Calculated properties

1. tetragonal Li₂YLuPt₂Ge₂ (P4̄m2, #115): DFT-PBEsol energy of mixing from LiLuPtGe and LiYPtGe in the F-43m structure 0.13 meV/atom
2. cubic Li₄YLu₃Pt₄Ge₄ (P4̄3m, #215): ωB97X (remark: doubtful: it includes the strain energy of another functional's geometry) energy of mixing from LiLuPtGe and LiYPtGe in the F-43m structure 0.425 meV/atom